Computed values

Within LAK on r2SCAN geometries, an O atom (bonded to 1 Ga and 2 Zn; 3.41 Å from the defect) at an O vacancy (charge 0; the missing O was bonded to 3 Ga; nearest metals Ga at 1.2 Å, Ga at 1.7 Å, Ga at 3.0 Å, Zn at 3.1 Å and Ga at 3.5 Å) in amorphous In-Ga-Zn oxide (In:Ga:Zn = 1:4:1) (remark: such values missed their lab check; a learned potential made the glass) is found to have a ¹⁷O quadrupole coupling C_Q (eQV_zz/h) of -3.18 MHz.
An O atom (bonded to 2 In and 2 Zn; to 2 In and 1 Zn without the defect; 2.73 Å from the defect) at interstitial H (charge -1; as a hydroxyl; nearest metals Zn at 2.6 Å, Zn at 2.6 Å, In at 2.6 Å, In at 2.8 Å and In at 2.8 Å) in amorphous multicomponent oxide with In, Ga and Zn cations in a mole ratio of 2:1:3 was studied in LAK on r2SCAN geometries (remark: such values missed their lab check; a learned potential made the glass; it may ionize in a larger cell; metals trap two of the electrons, and in HSE06 such forms are almost never as stable as charge +1; includes a lasting rearrangement of the glass), where its ¹⁷O quadrupole coupling C_Q (eQV_zz/h) equals -2.69 MHz.
An O atom (bonded to 1 In and 2 Zn; 3.12 Å from the defect) at an O vacancy with one H 2.2 Å away (charge -1; as H on metal; the missing O was bonded to 3 Ga; the metals nearest to the vacant site are Ga at 1.6 Å, Ga at 1.6 Å, Ga at 2.5 Å, Ga at 3.2 Å and Ga at 3.3 Å) in amorphous multicomponent oxide with In, Ga and Zn cations in a mole ratio of 1:3:2 was studied in LAK on r2SCAN geometries (remark: such values missed their lab check; a learned potential made the glass; metals trap two of the electrons, and in HSE06 such forms are almost never as stable as charge +1), where its ¹⁷O quadrupole coupling C_Q (eQV_zz/h) equals 3.17 MHz.
Within LAK on r2SCAN geometries, an O atom (bonded to 2 In and 2 Zn; 3.44 Å from the defect) at an O vacancy holding one H (charge +1; as H on metal; the missing O was bonded to 2 In and 2 Zn; nearest metals Zn at 1.9 Å, In at 2.2 Å, In at 2.3 Å, Zn at 2.7 Å and In at 3.8 Å) in non-crystalline In-Zn oxide of metal composition In:Zn = 5:1 (remark: such values missed their lab check; a learned potential made the glass) is found to have a ¹⁷O quadrupole coupling C_Q (eQV_zz/h) of 2.45 MHz.
Within r2SCAN, an O atom (bonded to 3 In; 3.07 Å from the defect) at an O vacancy (charge 0; the missing O was bonded to 1 In and 2 Ga; nearest metals In at 1.5 Å, Ga at 1.9 Å, In at 3.2 Å, Ga at 3.2 Å and Ga at 3.4 Å) in amorphous In-Ga oxide (In:Ga = 2:1) (remark: such values missed their lab check; a learned potential made the glass; includes a lasting rearrangement of the glass) is found to have a ¹⁷O quadrupole coupling C_Q (eQV_zz/h) of 4.41 MHz and a η (EFG) of 0.22.
Within HSE06 on r2SCAN geometries, an O atom (bonded to 2 Ga and 1 Zn; 2.83 Å from the defect) at an O vacancy with one H 3.9 Å away (charge -1; as H on metal; the missing O was bonded to 1 In and 2 Ga; the metals nearest to the vacant site are In at 1.4 Å, Ga at 1.7 Å, Zn at 2.2 Å, Ga at 2.8 Å and Zn at 3.6 Å) in amorphous In-Ga-Zn oxide (In:Ga:Zn = 1:2:1) (remark: such values missed their lab check; a learned potential made the glass; metals trap two of the electrons, and in HSE06 such forms are almost never as stable as charge +1) is found to have a ¹⁷O quadrupole coupling C_Q (eQV_zz/h) of 4.35 MHz.
Within LAK on r2SCAN geometries, an O atom (bonded to 2 In and 2 Zn; 3.28 Å from the defect) at an O vacancy with one H 2.9 Å away (charge -1; as H on metal; the missing O was bonded to 1 In and 2 Ga; the metals nearest to the vacant site are Ga at 1.4 Å, Ga at 1.6 Å, In at 2.2 Å, Ga at 2.8 Å and Ga at 3.5 Å) in amorphous In-Ga-Zn oxide (In:Ga:Zn = 2:3:1) (remark: such values missed their lab check; a learned potential made the glass; metals trap two of the electrons, and in HSE06 such forms are almost never as stable as charge +1) is found to have a ¹⁷O quadrupole coupling C_Q (eQV_zz/h) of 2.37 MHz.
An O atom (bonded to 1 Ga and 3 Zn; to 1 Ga and 2 Zn without the defect; 3.00 Å from the defect) at an O vacancy holding one H (charge +1; as H on metal; the missing O was bonded to 4 Zn; nearest metals Zn at 1.8 Å, Zn at 1.9 Å, Zn at 2.6 Å, Zn at 2.7 Å and Zn at 3.1 Å) in non-crystalline Ga-Zn oxide of metal composition Ga:Zn = 1:5 was studied in r2SCAN (remark: such values missed their lab check; a learned potential made the glass), where its ¹⁷O quadrupole coupling C_Q (eQV_zz/h) equals 2.60 MHz and its η (EFG) equals 0.42.
Within LAK on r2SCAN geometries, an O atom (bonded to 3 In; 2.69 Å from the defect) at an O vacancy holding two H (charge 0; as two H on metals; the missing O was bonded to 3 In; nearest metals In at 1.9 Å, In at 2.1 Å, In at 2.3 Å, In at 3.1 Å and Ga at 3.4 Å) in amorphous multicomponent oxide with In, Ga and Zn cations in a mole ratio of 2:1:1 (remark: such values missed their lab check; a learned potential made the glass) is found to have a ¹⁷O quadrupole coupling C_Q (eQV_zz/h) of 3.59 MHz.
Within LAK on r2SCAN geometries, an O atom (bonded to 3 In and 1 Zn; 2.39 Å from the defect) at two interstitial H from a split H2 (charge 0; as one H on metal and a hydroxyl; the metals nearest to either H are In at 1.8 Å, In at 2.6 Å, In at 2.6 Å, In at 2.6 Å and In at 2.7 Å) in amorphous multicomponent oxide with In, Ga and Zn cations in a mole ratio of 4:1:1 (remark: such values missed their lab check; a learned potential made the glass) is found to have a ¹⁷O quadrupole coupling C_Q (eQV_zz/h) of 3.90 MHz.
Within r2SCAN, an O atom (bonded to 3 Ga at 1.82 to 1.88 Å) (the lower in coupling of 2 such) in amorphous In-Ga oxide (In:Ga = 1:5) (defect-free, quenched sample 4) (remark: such values missed their lab check; a learned potential made the glass) is found to have a ¹⁷O quadrupole coupling C_Q (eQV_zz/h) of 4.25 MHz and a η (EFG) of 0.18.
An O atom (bonded to 2 In and 1 Ga; 2.58 Å from the defect) at interstitial H (charge +1; as a hydroxyl; nearest metals In at 2.5 Å, Zn at 2.5 Å, Zn at 2.5 Å, Ga at 2.8 Å and Zn at 3.1 Å) in amorphous InGaZnO4 was studied in LAK on r2SCAN geometries (remark: such values missed their lab check; a learned potential made the glass), where its ¹⁷O quadrupole coupling C_Q (eQV_zz/h) equals 3.21 MHz.
An O atom (bonded to 1 Ga and 3 Zn; 3.75 Å from the defect) at an O vacancy holding two H (charge +2; as one H on metal and a hydroxyl; the missing O was bonded to 2 Ga and 1 Zn; nearest metals Ga at 1.7 Å, Ga at 1.9 Å, Zn at 2.3 Å, Zn at 2.7 Å and Ga at 3.4 Å) in non-crystalline Ga-Zn oxide of metal composition Ga:Zn = 1:1 was studied in r2SCAN (remark: such values missed their lab check; a learned potential made the glass), where its ¹⁷O quadrupole coupling C_Q (eQV_zz/h) equals -2.92 MHz and its η (EFG) equals 0.40.
An O atom (bonded to 1 In, 1 Ga and 2 Zn; to 1 In, 1 Ga and 1 Zn without the defect; 2.96 Å from the defect) at an O vacancy (charge +2; the missing O was bonded to 1 In and 3 Zn; nearest metals Zn at 2.0 Å, Zn at 2.0 Å, In at 2.4 Å, Zn at 2.5 Å and Zn at 2.9 Å) in amorphous In-Ga-Zn oxide (In:Ga:Zn = 1:3:6) was studied in r2SCAN (remark: such values missed their lab check; a learned potential made the glass; the sign means little, as η is near 1), where its ¹⁷O quadrupole coupling C_Q (eQV_zz/h) equals -3.31 MHz and its η (EFG) equals 0.96.
An O atom (bonded to 2 Ga and 1 Zn; 3.16 Å from the defect) at an O vacancy holding one H (charge +1; as H on metal; the missing O was bonded to 1 Ga and 3 Zn; nearest metals Ga at 1.8 Å, Zn at 2.0 Å, Zn at 2.3 Å, Zn at 3.1 Å and Ga at 3.4 Å) in non-crystalline Ga-Zn oxide of metal composition Ga:Zn = 1:2 was studied in LAK on r2SCAN geometries (remark: such values missed their lab check; a learned potential made the glass; includes a lasting rearrangement of the glass), where its ¹⁷O quadrupole coupling C_Q (eQV_zz/h) equals 4.93 MHz.
Within HSE06 on r2SCAN geometries, an O atom (bonded to 1 In and 3 Zn; 3.32 Å from the defect) at an O vacancy holding one H (charge -1; as H on metal; the missing O was bonded to 2 In and 2 Zn; nearest metals Zn at 1.9 Å, In at 1.9 Å, Zn at 2.4 Å, In at 2.6 Å and Zn at 3.0 Å) in non-crystalline In-Zn oxide of metal composition In:Zn = 1:2 (remark: such values missed their lab check; a learned potential made the glass; it may ionize in a larger cell; metals trap two of the electrons, and in HSE06 such forms are almost never as stable as charge +1) is found to have a ¹⁷O quadrupole coupling C_Q (eQV_zz/h) of 2.04 MHz.
Within LAK on r2SCAN geometries, an O atom (bonded to 3 In and 1 Ga; 2.75 Å from the defect) at an O vacancy holding two H (charge +2; as one H on metal and a hydroxyl; the missing O was bonded to 3 In and 1 Ga; nearest metals In at 2.1 Å, In at 2.2 Å, Ga at 2.4 Å, In at 2.4 Å and Ga at 3.7 Å) in amorphous multicomponent oxide with In, Ga and Zn cations in a mole ratio of 3:2:1 (remark: such values missed their lab check; a learned potential made the glass) is found to have a ¹⁷O quadrupole coupling C_Q (eQV_zz/h) of -1.44 MHz.
Within LAK on r2SCAN geometries, an O atom (bonded to 2 In and 2 Zn; 3.43 Å from the defect) at an O vacancy holding one H (charge +1; as H on metal; the missing O was bonded to 4 Zn; nearest metals Zn at 1.9 Å, Zn at 2.0 Å, Zn at 2.1 Å, Zn at 2.1 Å and Zn at 3.5 Å) in amorphous In-Zn oxide (In:Zn = 1:5) (remark: such values missed their lab check; a learned potential made the glass) is found to have a ¹⁷O quadrupole coupling C_Q (eQV_zz/h) of 1.37 MHz.
Within HSE06 on r2SCAN geometries, an O atom (bonded to 2 Ga and 1 Zn; 3.57 Å from the defect) at interstitial H (charge +1; as a hydroxyl; nearest metals Ga at 2.4 Å, Zn at 2.5 Å, Ga at 2.5 Å, Ga at 2.6 Å and Zn at 3.3 Å) in non-crystalline Ga-Zn oxide of metal composition Ga:Zn = 2:1 (remark: such values missed their lab check; a learned potential made the glass) is found to have a ¹⁷O quadrupole coupling C_Q (eQV_zz/h) of 5.63 MHz.
Within r2SCAN, an O atom (bonded to 1 In, 1 Ga and 1 Zn; to 1 In, 2 Ga and 1 Zn without the defect; 2.73 Å from the defect) at an O vacancy holding two H (charge 0; as two H on metals; the missing O was bonded to 1 In, 1 Ga and 2 Zn; nearest metals Ga at 1.6 Å, Zn at 1.9 Å, In at 2.5 Å, Zn at 2.7 Å and Zn at 3.4 Å) in amorphous multicomponent oxide with In, Ga and Zn cations in a mole ratio of 4:2:3 (remark: such values missed their lab check; a learned potential made the glass) is found to have a ¹⁷O quadrupole coupling C_Q (eQV_zz/h) of 4.48 MHz and a η (EFG) of 0.22.
An O atom (bonded to 3 In; to 4 In without the defect; 3.31 Å from the defect) at an O vacancy with one H 2.7 Å away (charge -1; as H on metal; the missing O was bonded to 4 In; the metals nearest to the vacant site are In at 1.9 Å, In at 2.3 Å, In at 2.6 Å, In at 2.7 Å and In at 2.8 Å) in amorphous multicomponent oxide with In, Ga and Zn cations in a mole ratio of 3:1:1 was studied in LAK on r2SCAN geometries (remark: such values missed their lab check; a learned potential made the glass; it may ionize in a larger cell; metals trap two of the electrons, and in HSE06 such forms are almost never as stable as charge +1), where its ¹⁷O quadrupole coupling C_Q (eQV_zz/h) equals 3.75 MHz.
Within LAK on r2SCAN geometries, an O atom (bonded to 2 Ga and 1 Zn; 3.03 Å from the defect) at interstitial H (charge -1; as a hydroxyl; nearest metals Ga at 2.3 Å, Ga at 2.5 Å, Ga at 2.6 Å, Zn at 2.6 Å and In at 2.6 Å) in amorphous multicomponent oxide with In, Ga and Zn cations in a mole ratio of 2:1:2 (remark: such values missed their lab check; a learned potential made the glass; metals trap two of the electrons, and in HSE06 such forms are almost never as stable as charge +1; includes a lasting rearrangement of the glass) is found to have a ¹⁷O quadrupole coupling C_Q (eQV_zz/h) of 5.08 MHz.
Within LAK on r2SCAN geometries, an O atom (bonded to 1 In and 3 Zn; to 1 In and 2 Zn without the defect; 2.78 Å from the defect) at interstitial H (charge -1; as H on metal; nearest metals Zn at 1.7 Å, Zn at 1.8 Å, Zn at 2.9 Å, Zn at 2.9 Å and In at 3.1 Å) in amorphous multicomponent oxide with In, Ga and Zn cations in a mole ratio of 5:1:6 (remark: such values missed their lab check; a learned potential made the glass; usually not the lowest form at this charge) is found to have a ¹⁷O quadrupole coupling C_Q (eQV_zz/h) of -3.16 MHz.
An O atom (bonded to 3 Ga; 3.43 Å from the defect) at interstitial H (charge -1; as a hydroxyl; nearest metals Ga at 2.5 Å, Ga at 2.8 Å, Ga at 2.8 Å, Ga at 2.8 Å and Zn at 3.2 Å) in non-crystalline Ga-Zn oxide of metal composition Ga:Zn = 5:1 was studied in LAK on r2SCAN geometries (remark: such values missed their lab check; a learned potential made the glass; metals trap two of the electrons), where its ¹⁷O quadrupole coupling C_Q (eQV_zz/h) equals 3.72 MHz.
An O atom (of a hydroxyl; neighbours Zn at 2.02 Å (which has 4 O), In at 2.31 Å (6 O), In at 2.33 Å (6 O); H at 0.968 Å; 0.97 Å from the defect) at an O vacancy holding two H (charge +2; as one H on metal and a hydroxyl; the missing O was bonded to 2 Ga and 1 Zn; nearest metals Ga at 1.8 Å, Zn at 1.9 Å, Ga at 2.8 Å, Ga at 3.2 Å and In at 3.5 Å) in amorphous multicomponent oxide with In, Ga and Zn cations in a mole ratio of 10:1:1 was studied in r2SCAN (remark: such values missed their lab check; a learned potential made the glass), where its ¹⁷O quadrupole coupling C_Q (eQV_zz/h) equals -6.65 MHz and its η (EFG) equals 0.13.
An O atom (bonded to 1 In and 3 Zn; 2.95 Å from the defect) at an O vacancy with one H 3.7 Å away (charge -1; as H on metal; the missing O was bonded to 4 Zn; the metals nearest to the vacant site are Zn at 1.3 Å, Zn at 1.7 Å, Zn at 1.7 Å, Zn at 2.8 Å and In at 3.3 Å) in amorphous In-Zn oxide (In:Zn = 1:3) was studied in LAK on r2SCAN geometries (remark: such values missed their lab check; a learned potential made the glass; it may ionize in a larger cell; metals trap two of the electrons, and in HSE06 such forms are almost never as stable as charge +1; includes a lasting rearrangement of the glass), where its ¹⁷O quadrupole coupling C_Q (eQV_zz/h) equals -1.31 MHz.
Within r2SCAN, an O atom (bonded to 3 Ga; to 1 In and 3 Ga without the defect; 2.50 Å from the defect) at an O vacancy holding one H (charge -1; as H on metal; the missing O was bonded to 3 Ga; nearest metals Ga at 1.9 Å, Ga at 2.1 Å, Ga at 2.4 Å, Ga at 2.7 Å and Ga at 3.4 Å) in non-crystalline In-Ga oxide of metal composition In:Ga = 1:2 (remark: such values missed their lab check; a learned potential made the glass; it may ionize in a larger cell; metals trap two of the electrons, and in HSE06 such forms are almost never as stable as charge +1) is found to have a ¹⁷O quadrupole coupling C_Q (eQV_zz/h) of -3.95 MHz and a η (EFG) of 0.89.
An O atom (bonded to 3 In and 1 Ga; 3.61 Å from the defect) at an O vacancy holding one H (charge +1; as H on metal; the missing O was bonded to 2 In and 2 Ga; nearest metals Ga at 1.6 Å, In at 2.2 Å, In at 2.3 Å, Ga at 2.6 Å and Ga at 3.6 Å) in amorphous In-Ga oxide (In:Ga = 1:1) was studied in LAK on r2SCAN geometries (remark: such values missed their lab check; a learned potential made the glass), where its ¹⁷O quadrupole coupling C_Q (eQV_zz/h) equals -3.89 MHz.
An O atom (bonded to 3 In; 2.00 Å from the defect) at interstitial H (charge -1; as a hydroxyl; nearest metals In at 2.6 Å, In at 2.7 Å, In at 2.9 Å, In at 3.2 Å and In at 3.2 Å) in amorphous In2O3 was studied in HSE06 on r2SCAN geometries (remark: such values missed their lab check; a learned potential made the glass; metals trap two of the electrons, and in HSE06 such forms are almost never as stable as charge +1; includes a lasting rearrangement of the glass), where its ¹⁷O quadrupole coupling C_Q (eQV_zz/h) equals 4.23 MHz.
Within r2SCAN, an O atom (bonded to 2 In and 2 Zn; 3.40 Å from the defect) at an O vacancy with one H 2.2 Å away (charge -1; as H on metal; the missing O was bonded to 2 In and 1 Zn; the metals nearest to the vacant site are Zn at 1.7 Å, In at 1.7 Å, In at 1.9 Å, Zn at 3.1 Å and Zn at 3.5 Å) in amorphous In-Zn oxide (In:Zn = 1:1) (remark: such values missed their lab check; a learned potential made the glass; it may ionize in a larger cell; metals trap two of the electrons, and in HSE06 such forms are almost never as stable as charge +1) is found to have a ¹⁷O quadrupole coupling C_Q (eQV_zz/h) of -2.28 MHz and a η (EFG) of 0.45.
An O atom (bonded to 2 In and 2 Ga; 3.94 Å from the defect) at interstitial H (charge -1; as H on metal; nearest metals Ga at 1.7 Å, In at 2.3 Å, Ga at 2.9 Å, Ga at 3.2 Å and In at 3.3 Å) in amorphous In-Ga oxide (In:Ga = 3:1) was studied in LAK on r2SCAN geometries (remark: such values missed their lab check; a learned potential made the glass; usually not the lowest form at this charge), where its ¹⁷O quadrupole coupling C_Q (eQV_zz/h) equals -2.28 MHz.